Calculated properties

We ran r2SCAN on an O atom (bonded to 2 Ga and 1 Zn at 1.81 to 2.02 Å) in a-InGaZnO₄ (low density, 5.53 g/cc) (defect-free, quenched sample 5) (remark: such values missed their lab check; a learned potential made the glass) and found that its C_Q(¹⁷O) is 4.50 MHz and its η_Q is 0.84.